Calculated properties

Compound & Symmetry & Functional & Result \\
\hline
Fm-3m HoAs(100) on Fddd Sc2Te3(001) & - & r²SCAN+rVV10 & shortest film–substrate distance 3.03 Å; interfacial dipole shift -0.631 eV \\
NbGe & P2_13 & r2SCAN & crystallographic density D_x 8.12 g/cm^3; formation energy ΔE_cp relative to the most competing phases 69 meV atom⁻¹; cohesive energy E_c 5.54 eV atom⁻¹; total density of states (TDOS) at E_F 0.38 per eV per atom \\
junction between Ge and ZnxMg1−xS (x = 0.125), coherently strained to (110)-oriented Ge & - & HSE06 + spin-orbit coupling & valence band lineup (Ge measured from Zn0.125Mg0.875S) 3.08 eV; calculated E_g(Ge) 0.716 eV; calculated E_g(Zn0.125Mg0.875S) 4.23 eV \\
Bi4Ta2O11 & P-1 & r2SCAN & calculated E_g 3.29 eV \\